At the ωB97M-V//ωB97X-D3(BJ) level, the WSCl⁺ + Cl + 2e⁻ channel in electron ionization of gaseous WSCl2 (remark: not checked against measurements; a ground state's spin is unsure) shows a thermochemical threshold at 0 K of 12.84 eV.

According to ωB97M-V//ωB97X-D3(BJ), electron-impact ion-pair formation from gas-phase Mn(OH)2 yielding Mn(OH)⁺ and OH⁻ (remark: not checked against measurements) has a thermochemical threshold at 0 K of 10.05 eV.

At the ωB97M-V//ωB97X-D3(BJ) level, the gas-phase dissociative ionization e⁻ + SH(NEtMe) → S(NEtMe)⁺ + H + 2 e⁻ (remark: not checked against measurements) shows a thermochemical threshold at 0 K of 10.47 eV.

At the B2GP-PLYP-D3(BJ)//ωB97X-D3(BJ) level, the gas-phase dissociative electron attachment e⁻ + RhCp(CO)(py) → Rh(CO)(py) + Cp⁻ (py: pyridine) (remark: not checked against measurements) shows a thermochemical threshold at 0 K of 1.40 eV.

At the CCSD(T)//ωB97X-D3(BJ) level, the gas-phase dissociative ionization e⁻ + Ir(CO)(CNMe) → Ir(CO) + CNMe⁺ + 2 e⁻ (CNMe: methyl isocyanide) (remark: not checked against measurements) shows a thermochemical threshold at 0 K of 13.54 eV.

At the PBE0-D3(BJ)//ωB97X-D3(BJ) level, the electron-attachment-induced cleavage of vapor-phase TeO2Br2 into neutral TeOBr2 and the atomic oxygen anion (remark: not checked against measurements) shows a thermochemical threshold at 0 K of 0.59 eV.

According to PBE0-D3(BJ)//ωB97X-D3(BJ), the gas-phase ion-pair formation e⁻ + SbEtCl2 → SbEtCl⁺ + Cl⁻ + e⁻ (remark: not checked against measurements) has a thermochemical threshold at 0 K of 7.74 eV.

At the B2GP-PLYP-D3(BJ)//ωB97X-D3(BJ) level, the electron-attachment-induced cleavage of vapor-phase FeOCl into neutral FeO and the atomic chlorine anion (remark: not checked against measurements; the double hybrid and the other functionals disagree; a ground state's spin is unsure) shows a thermochemical threshold at 0 K of 1.15 eV.

At the CCSD(T)//ωB97X-D3(BJ) level, the gas-phase ion-pair formation e⁻ + GaH2Ph → GaH2⁺ + Ph⁻ + e⁻ (remark: not checked against measurements) shows a thermochemical threshold at 0 K of 9.67 eV.

At the PBE0-D3(BJ)//ωB97X-D3(BJ) level, the gas-phase dissociative electron attachment e⁻ + SeCl(NHMe) → SeCl + NHMe⁻ (remark: not checked against measurements) shows a thermochemical threshold at 0 K of 2.18 eV.

At the r2SCAN-D4//ωB97X-D3(BJ) level, electron-impact ion-pair formation from gas-phase SiHBr3 giving SiBr3⁺ and H⁻ (remark: not checked against measurements) shows a thermochemical threshold at 0 K of 10.54 eV.

According to PBE0-D3(BJ)//ωB97X-D3(BJ), the gas-phase dissociative electron attachment e⁻ + Fe(iPr-amd) → Fe⁻ + iPr-amd (iPr-amd: N,N'-diisopropylacetamidinato) (remark: not checked against measurements; a ground state's spin is unsure) has a thermochemical threshold at 0 K of 2.69 eV.

According to B2GP-PLYP-D3(BJ)//ωB97X-D3(BJ), electron-impact ion-pair formation from gas-phase HfHF giving HfH⁺ and F⁻ (remark: not checked against measurements) has a thermochemical threshold at 0 K of 10.16 eV.

According to r2SCAN-D4//ωB97X-D3(BJ), the gas-phase dissociative electron attachment e⁻ + SiCl3(NHtBu) → SiCl3 + NHtBu⁻ (remark: not checked against measurements) has a thermochemical threshold at 0 K of 3.49 eV.

According to B2GP-PLYP-D3(BJ)//ωB97X-D3(BJ), the gas-phase dissociative ionization e⁻ + Mo(CO)5(CNMe) → Mo(CO)4(CNMe)⁺ + CO + 2 e⁻ (CNMe: methyl isocyanide) (remark: not checked against measurements) has a thermochemical threshold at 0 K of 9.31 eV.

At the ωB97M-V//ωB97X-D3(BJ) level, the gas-phase dissociative ionization e⁻ + Fe(allyl)2 → Fe(allyl) + allyl⁺ + 2 e⁻ (remark: not checked against measurements; a ground state's spin is unsure) shows a thermochemical threshold at 0 K of 11.26 eV.